formula, case, method, interatomic distance from platinum to the carbon atom of the leaving ligand in the reactant [Å], interatomic distance from platinum to the nitrogen atom of the leaving ligand in the reactant [Å], summed Wiberg-Mayer bond order to the departing ligand, total Bader charge of the departing ligand in the reactant complex [e], electronic dissociation energy to unrelaxed fragments [kJ mol⁻¹]
gas-phase reaction Pt(dmp)2 → Pt(dmp) + dmp, dmp: 3-dimethylaminopropyl, PBE0-D3(BJ), 2.019, 2.232, 0.97, -0.13, 480